{"formula": "Fd3̄m ZrW₂(110)/Fm3̄m Cu(110), lattice match 4", "xc": "r2SCAN+rVV10", "interface separation energy [J m-2]": 4.16, "shortest nearest-neighbour distance across the interface [angstrom]": 2.42, "contact potential difference [eV]": -0.811}
{"formula": "Pnma Ru2Si(100) on Pnma Bi2S3(100)", "xc": "r2SCAN+rVV10", "remark": "this method failed a lab check: work of separation", "interface separation energy [J m-2]": 2.40}
{"formula": "P4mm BaTiO₃(110)/Cmce BaB₂Se₆(001)", "xc": "r2SCAN+rVV10", "interface separation energy [J m-2]": 0.425, "shortest nearest-neighbour distance across the interface [angstrom]": 2.67, "potential step due to the interface dipole [eV]": -1.07}
{"formula": "Cmce P(010)/P4̄3m Cu₃NbSe₄(110)", "xc": "r2SCAN+rVV10", "interface separation energy [J m-2]": 0.492, "shortest nearest-neighbour distance across the interface [angstrom]": 2.24, "potential step due to the interface dipole [eV]": -0.267}
{"formula": "R3̄ Ba₂BiSbO₆(101̄4)/Pm3̄m BaSnO₃(110), lattice match 2", "xc": "r2SCAN+rVV10", "interface separation energy [J m-2]": 2.59, "shortest nearest-neighbour distance across the interface [angstrom]": 2.02, "potential step due to the interface dipole [eV]": -0.393}
{"formula": "R3̄m Sb(011̄5)/P3₂21 CaIr₂P₂(101̄0)", "xc": "r2SCAN+rVV10", "remark": "this method failed a lab check: work of separation", "interface separation energy [J m-2]": 1.18}
{"formula": "Im-3m Li(110) on I4/mmm HfH2(101)", "xc": "r2SCAN+rVV10", "interface separation energy [J m-2]": 1.44, "shortest nearest-neighbour distance across the interface [angstrom]": 1.86, "contact potential difference [eV]": -0.502}
{"formula": "Cm InGa₃N₄(010) [wurtzite (11-20)]/Fd3̄m Si(100)", "xc": "r2SCAN+rVV10", "interface separation energy [J m-2]": 2.42, "shortest nearest-neighbour distance across the interface [angstrom]": 1.77, "potential step due to the interface dipole [eV]": -0.868}